Q: What does r2SCAN give for AgTl2AlF6 (#225)?
A: The lowest optical phonon at the zone centre (negative if imaginary) is 33.58 cm⁻¹.

Task: estimate the BEEF-vdW result for Pt4Cu (#139).
Answer: formation energy -0.05 eV/atom

Q: What does PBEsol give for TiNbGe (#46) (remark: without LO-TO splitting)?
A: The highest zone-center phonon frequency is 330 cm-1.

Task: estimate the HSE06+D3(BJ) result for Re2S3Te (#6).
Answer: bulk modulus 68 GPa

Q: What does r2SCAN give for YNiBi (P63/mmc)?
A: The volume is 22.2 Å³/atom.

Task: estimate the G0W0+BSE result for zinc blende aluminum nitride (uniaxial [110] strain of -3%).
Answer: refractive index at 589 nm with excitons 2.191
In experiments on unstrained AlN (P63mc), the refractive index is 2.1.

Q: What does r²SCAN+rVV10 give for Sn3Ge2S10 (P-3m1) (-0.8% biaxial strain in the (0001) plane)?
A: The lattice constant a is 3.536 Å, the lattice constant c is 29.85 Å, the density is 4.223 g/cm³, the mean distance to the nearest neighbour is 2.502 Å, the shortest distance from S to its first shell of neighbours is 2.447 Å and the longest distance from S to its first shell of neighbours is 2.538 Å.

Task: estimate the MACE-MPA-0 (machine-learned potential) result for WPtRh (#107) (remark: without LO-TO splitting).
Answer: highest zone-center phonon frequency 211 cm-1

Task: estimate the EV93 result for montroydite (mercury(II) oxide) (ε_biax = -2% in the (001) plane).
Answer: calculated band gap 1.56 eV
When unstrained HgO (Pnma) is measured, the band gap is 2.21 eV (300 K).

Q: What does r²SCAN+SOC give for Cd3Hg2Te5 (#160) (remark: doubtful: it includes the strain energy of another functional's geometry)?
A: The formation energy is -0.42 eV/atom.

Task: estimate the rev-vdW-DF2 result for lithium iodide (LiI) (#164) (uniaxial [1-100] strain of -1%).
Answer: lowest optical phonon at the zone centre (negative if imaginary) 47.20 cm⁻¹

Task: estimate the PBEsol result for NaIrSSe (#160).
Answer: calculated smallest direct gap 0.474 eV

Q: What does HSE06 give for Si3Ge2Sn (I-4m2) (+2.4% uniaxial strain along [001], other dimensions held)?
A: The calculated band gap is 0.82 eV.

Q: What does r²SCAN+SOC give for cubic Pt3Al (ε_biax = +0.8% in the (110) plane)?
A: The volume is 14.8 Å³/atom.

Task: estimate the optB86b-vdW result for Rb2ZrClI3Br2 (Cm).
Answer: volume 36.8 Å³/atom

Q: What does HSE06 give for ScAgS2 (#156)?
A: The volume is 21.0 Å³/atom.

Task: estimate the TM result for TiTaW4 (Cmmm).
Answer: volume 16.1 Å³/atom

Q: What does PBEsol give for Ge2SnTe4 (C2/m)?
A: The formation energy is -0.10 eV/atom.

Task: estimate the PBEsol result for titanium monosilicide (TiSi) (#63).
Answer: volume 14.5 Å³/atom

Q: What does PBEsol give for Sc2InAl2N5 (#166)?
A: The bulk modulus is 221 GPa.

Task: estimate the PBEsol result for SrCu2Al9 (#191).
Answer: bulk modulus 74 GPa

Task: estimate the PET-OMat-S (machine-learned potential) result for delta-AuSn (uniaxial [11-20] strain of -0.5%) (remark: without LO-TO splitting).
Answer: highest zone-center phonon frequency 152 cm-1

Q: What does TPSS give for Zr2TiGeO8 (#21) (remark: doubtful: it includes the strain energy of another functional's geometry)?
A: The formation energy is -2.88 eV/atom.

Task: estimate the PBEsol result for Ti2WCu (P4/mmm).
Answer: elastic constant C13 115.5 GPa, elastic constant C33 222.0 GPa, elastic constant C44 66.08 GPa, Poisson's ratio (Hill average) 0.336, longitudinal speed of sound in a polycrystal 5.037 km/s and transverse speed of sound in a polycrystal 2.502 km/s

Task: estimate the DD-RSH-CAM result for ScGaBi2S6 (#6).
Answer: calculated smallest direct gap 1.783 eV

Task: estimate the r2SCAN result for LaPt2Al2 (#123) (fixed LaPt2Zn2 cell).
Answer: mean distance to the nearest neighbour 2.685 Å and mean distance from the Al site to its 4 nearest neighbours 2.545 Å

Q: What does PBEsol give for Al5PAsSb3 (R3m) (remark: without LO-TO splitting)?
A: The highest zone-center phonon frequency is 420 cm-1.

Task: estimate the HSE06 result for SrCu5 (#216) (fixed SrAu5 cell) (remark: without LO-TO splitting).
Answer: highest zone-center phonon frequency 117 cm-1

Q: What does PET-OMat-S (machine-learned potential) give for YNiP2 (I-4m2)?
A: The volume is 16.7 Å³/atom.

Q: What does r²SCAN+D3(BJ) give for TaNb3Se2 (#99) (ε_biax = -3% in the (001) plane) (remark: without LO-TO splitting)?
A: The highest zone-center phonon frequency is 256 cm-1.

Q: What does PBEsol give for La2Y2Ge2O (I4/mmm)?
A: The formation energy is -1.47 eV/atom.

Task: estimate the optB86b-vdW result for Th3As4 (#166).
Answer: density of states within about 0.2 eV of the Fermi level 0.288 states/eV per atom